Calculated properties

Formula & Symmetry & Functional & Result \\
\hline
VAlLa3Se7 & P63, #173 & r2SCAN+rVV10 and HSE06 & strongest infrared line 169 cm-1; strongest infrared line's intensity 589 km/mol; total infrared intensity 3394 km/mol; highest polar longitudinal frequency 396 cm-1 \\
MgBa2Se3 & Pnma, #62 & r2SCAN+rVV10 & vibrational free energy (50 K) 23 meV/atom; vibrational free energy (100 K) 17 meV/atom; vibrational free energy (200 K) -8 meV/atom; vibrational free energy (298 K) -44 meV/atom; vibrational free energy (600 K) -200 meV/atom; vibrational free energy (1000 K) -466 meV/atom \\